DFT results

AsOF (Cc) (under an applied pressure of 8 GPa) was studied in rVV10, where its directional harmonic mean hole mass ⟨1/mh*⟩⁻¹ equals 1.262 m_e.

Within vdW-DF3-opt2, Al6Si5 (R-3c) (at 15 GPa) is found to have a directional harmonic mean hole mass ⟨1/mh*⟩⁻¹ of 0.353 m_e.

CaZnAsI (R-3m) (shear strain of +3.6% between the [1-100] and [0001] directions) was studied in r²SCAN+D4, where its directional harmonic mean hole mass ⟨1/mh*⟩⁻¹ equals 0.319 m_e.

Within r²SCAN, BaCrPO6 (P312) is found to have a directional harmonic mean hole mass ⟨1/mh*⟩⁻¹ of 1.629 m_e, a G_VRH of 51.26 GPa, a Hill-averaged Young's modulus of 135.4 GPa, a C11 of 266.2 GPa, a C12 of 132.5 GPa and a C13 of 60.93 GPa.

C3H6N6O5 (P21/c) was studied in HSE06+D3(BJ) (remark: doubtful), where its directional harmonic mean hole mass ⟨1/mh*⟩⁻¹ equals 5.958 m_e.

Within TASK, In2Zn2O5 (P-3m1) (on the lattice of Sc2Zn2O5) (remark: doubtful) is found to have a directional harmonic mean hole mass ⟨1/mh*⟩⁻¹ of 1.733 m_e.

C12H10As2Te2 (P1) was studied in rVV10 (remark: doubtful: it relaxed to a cell whose proportions differ from the given one's by over 8%), where its directional harmonic mean hole mass ⟨1/mh*⟩⁻¹ equals 0.953 m_e.

Within LDA, C2H6N4Se2 (P21/c) is found to have a directional harmonic mean hole mass ⟨1/mh*⟩⁻¹ of 1.329 m_e.

CsTaN2O8 (C2/m) was studied in GGA-PBEsol (remark: doubtful), where its directional harmonic mean hole mass ⟨1/mh*⟩⁻¹ equals 3.279 m_e.

Within LDA, KGaBr6 (P1) (remark: doubtful) is found to have a directional harmonic mean hole mass ⟨1/mh*⟩⁻¹ of 3.364 m_e.

Kr (Fm-3m) (at 3 GPa) was studied in revTPSS, where its directional harmonic mean hole mass ⟨1/mh*⟩⁻¹ equals 1.320 m_e.

Within rMGGAC, HgMoO4 (mercury(II) molybdate) (P2/c) is found to have a directional harmonic mean hole mass ⟨1/mh*⟩⁻¹ of 1.097 m_e and an optical transition energy (median) of 5.524 eV.

CaY2ZrO6 (R3) (shear strain of +2.25% between the [0001] and [11-20] directions) was studied in GGA-PBEsol (remark: doubtful), where its directional harmonic mean hole mass ⟨1/mh*⟩⁻¹ equals 2.725 m_e.

O1-nickel dioxide (P-3m1) (+3% [0001] uniaxial strain) was studied in r²SCAN+D3(BJ), where its directional harmonic mean hole mass ⟨1/mh*⟩⁻¹ equals 3.410 m_e, its energy relative to the unstrained structure equals 0.890 meV atom⁻¹ and its uniaxial stress (+ tensile, − compressive) equals 0.920 GPa.

Within GGA-PBEsol, Tl2TaSBr5 (I4mm) (remark: doubtful) is found to have a directional harmonic mean hole mass ⟨1/mh*⟩⁻¹ of 1.244 m_e.

Within HSE, CaSnO3 (calcium tin oxide) (R-3) (shear strain of +1.5% between the [0001] and [1-100] directions) (remark: doubtful) is found to have a directional harmonic mean hole mass ⟨1/mh*⟩⁻¹ of 2.117 m_e.

Within r²SCAN, ScIn2Al2Sb5 (R3m) is found to have a directional harmonic mean hole mass ⟨1/mh*⟩⁻¹ of 0.192 m_e.

Cs2AuI3Br2 (P-1) was studied in GGA-PBEsol (remark: doubtful: the gap is so narrow that the bands may be inverted), where its directional harmonic mean hole mass ⟨1/mh*⟩⁻¹ equals 0.065 m_e.

C10H8I2N2Pt (C2/c) was studied in r²SCAN+D3(BJ) (remark: doubtful), where its directional harmonic mean hole mass ⟨1/mh*⟩⁻¹ equals 3.059 m_e.

Within r²SCAN, MgZrIrAl (F-43m) is found to have a directional harmonic mean hole mass ⟨1/mh*⟩⁻¹ of 0.601 m_e, a G_VRH of 67.93 GPa, a Hill-averaged Young's modulus of 177.3 GPa, a C11 of 200.1 GPa and a C12 of 127.0 GPa.

Cd2Zn5S5Se2 (R3m) was studied in r²SCAN, where its directional harmonic mean hole mass ⟨1/mh*⟩⁻¹ equals 0.377 m_e.

Ga2AlB2N5 (Imm2) (shear strain of +5.4% between the [010] and [001] directions) was studied in LDA (remark: doubtful), where its directional harmonic mean hole mass ⟨1/mh*⟩⁻¹ equals 0.811 m_e.

C5H10N2O5 (C2/c) (at 1.5 GPa) was studied in HSE06+D3(BJ) (remark: doubtful), where its directional harmonic mean hole mass ⟨1/mh*⟩⁻¹ equals 8.070 m_e.

Within TASK, KAuC2N2 (R-3m) is found to have a directional harmonic mean hole mass ⟨1/mh*⟩⁻¹ of 4.546 m_e.

K4OBr2 (I4/mmm) (+3% uniaxial strain along [110], other dimensions held) was studied in r²SCAN (remark: doubtful), where its directional harmonic mean hole mass ⟨1/mh*⟩⁻¹ equals 1.685 m_e.

Cu2NbVO6 (R3) (-1.5% [0001] uniaxial strain) was studied in rev-vdW-DF2 (remark: doubtful), where its directional harmonic mean hole mass ⟨1/mh*⟩⁻¹ equals 2.945 m_e.

C8H8Br4 (P21/c) (under an applied pressure of 1.5 GPa) was studied in r²SCAN+SOC, where its directional harmonic mean hole mass ⟨1/mh*⟩⁻¹ equals 1.339 m_e.

C6H2F4O2 (P21/c) was studied in r²SCAN+D3(BJ) (remark: doubtful), where its directional harmonic mean hole mass ⟨1/mh*⟩⁻¹ equals 7.712 m_e.

LaScAl2O6 (P4/mmm) was studied in r²SCAN+rVV10, where its directional harmonic mean hole mass ⟨1/mh*⟩⁻¹ equals 0.853 m_e.

Within PBEsol+D3(BJ), MgSn2Zn3O6 (P4mm) (remark: doubtful: the gap is so narrow that the bands may be inverted) is found to have a directional harmonic mean hole mass ⟨1/mh*⟩⁻¹ of 0.781 m_e.

BeLi2SiTe4 (I-42m) was studied in GGA-PBEsol (remark: doubtful), where its directional harmonic mean hole mass ⟨1/mh*⟩⁻¹ equals 0.756 m_e.

Within AM05, HgMg4Se2Te3 (R3m) (-1.6% [11-20] uniaxial strain) is found to have a directional harmonic mean hole mass ⟨1/mh*⟩⁻¹ of 0.274 m_e.